First-principles data

Crystal	Method	Nearest-neighbor Re distance at the saddle point of the minimum-barrier hop [Å]	Height above the topmost atom of the clean surface at the saddle point of the lowest-barrier hop [Å]	net atomic charge from Bader analysis at the saddle of the easiest hop [e]	Magnitude of the Hirshfeld atomic spin population N↑ − N↓ of the adatom at the easiest hop's saddle point [μB]
Zr adatom on Re(0001)	r2SCAN+rVV10	2.51	2.06	1.08	0.10